DFT results

DFT (r2SCAN) run on amorphous InGaZnO4 generated with a cooling rate of 3 K/ps, Ga atom (bonded to 4 O; 3.99 Å from the defect) at interstitial H (charge +1; as a hydroxyl; nearest metals Zn at 2.3 Å, Ga at 2.4 Å, In at 2.5 Å, In at 2.8 Å and Zn at 3.0 Å) (remark: not checked against measurements; a learned potential made the glass; includes a lasting rearrangement of the glass; without the cell's charged background, about 0.2 eV higher per unit of positive charge; with the core hole its sign may differ) finished: initial-state Ga 1s binding-energy shift (relative to its element's mean in the defect-free film) = 0.02 eV, initial-state Ga 1s binding-energy shift (relative to the same atom without the defect) = 0.02 eV